Simulation summary

In5As3S3 [Pmm2], +2.4% biaxial strain in the (010) plane
functional: HSE06
longest distance from S to its first shell of neighbours: 2.584 Å
strain normal to the (010) plane: -1.000 %

SnMoS2Se2 [Pm], at 4 gigapascals
functional: r²SCAN+rVV10
longest distance from S to its first shell of neighbours: 2.394 Å
change in volume: -8.978 %

C32H22CuN8O4S4 [P1], at 2 gigapascals
functional: rVV10
longest distance from S to its first shell of neighbours: 1.739 Å
change in volume: -9.325 %

Sn8S4SeTe3 [C2/m], -2% uniaxial strain along [001]
functional: r2SCAN
longest distance from S to its first shell of neighbours: 3.103 Å
mean transverse strain: 0.704 %

B2S2O9 [C2], at 3 gigapascals
functional: HSE06+D3
longest distance from S to its first shell of neighbours: 1.500 Å
change in volume: -7.641 %

TiSn3S6Se2 [C2], -0.8% (100) biaxial strain
functional: r2SCAN
longest distance from S to its first shell of neighbours: 2.628 Å
strain normal to the (100) plane: 0.755 %

stibnite Sb2S3 [Pnma], -0.75% biaxial strain in the (100) plane
functional: r²SCAN+D3(BJ)
longest distance from S to its first shell of neighbours: 2.664 Å
strain normal to the (100) plane: 0.656 %

OsS2Br12 [C2/m], at 0.5 GPa
functional: r²SCAN+rVV10
longest distance from S to its first shell of neighbours: 2.273 Å
change in volume: -3.811 %

S [C2/c], +1.5% (100) biaxial strain
functional: HSE06+D3
longest distance from S to its first shell of neighbours: 2.054 Å
strain normal to the (100) plane: -2.274 %

C4H9PO4S [Pc], [001] axis strained uniaxially by +3%
functional: r²SCAN+D3(BJ)
longest distance from S to its first shell of neighbours: 1.804 Å
mean transverse strain: -1.091 %

Mg2ZnHgSSe3 [Pm], at 1 gigapascals
functional: HSE06
longest distance from S to its first shell of neighbours: 2.566 Å
change in volume: -1.738 %